Simulation summary

Formula  Space group  System  Theory  Result  measured
fcc Y  Fm-3m  -  PBEsol  lattice constant a 4.972 Å; density 4.806 g/cm³; mean distance to the nearest neighbour 3.515 Å  Y (hcp, P63/mmc): density 4.48 g/cm³ (293 K)
SrNi2Ge2  I4/mmm, No. 139  +1% [001] uniaxial strain  PBE  lattice constant a 4.189 Å; lattice constant c 10.45 Å; density 6.343 g/cm³; mean distance to the nearest neighbour 2.567 Å; shortest distance from Sr to its first shell of neighbours 3.311 Å; longest distance from Sr to its first shell of neighbours 3.745 Å  unstrained SrNi2Ge2 (ThCr2Si2 type, I4/mmm): a = 4.178, c = 10.252 Å (polycrystal, powder X-ray diffraction)